Compound & Space group & System & Theory & Result \\
\hline
GaIrSr$_{2}$N & P4/mmm & - & LDA & V/N 21.0 Å^3/atom \\
ZnAu2Al & P63/mmc & on the lattice of MgAu2Al & SOGGA & electronic DOS in a window of about ±0.2 eV centered on the Fermi energy 0.204 states/eV per atom \\
SnInMn & I4mm & - & r2SCAN & electronic DOS in a window of about ±0.2 eV centered on the Fermi energy 0.499 states/eV per atom; average band velocity magnitude at E$_{F}$ 7.048 10⁵ m/s; spin polarization around the Fermi energy -3.89 %; largest on-site spin moment 4.022 μB \\
Si$_{3}$CGe$_{2}$ & I-4m2 & uniaxial strain ε = -1.2% along [110] & GFN1-xTB (tight binding) & electronic DOS in a window of about ±0.2 eV centered on the Fermi energy 0.061 states/eV per atom; strain energy E$_{s}$ 0.900 meV atom⁻¹; applied uniaxial stress (σ > 0 for tension) -1.222 GPa \\